{"formula": "Al1 Ga2 P3", "sg": "No. 25", "xc": "PBEsol", "calculated bandgap [eV]": 1.5}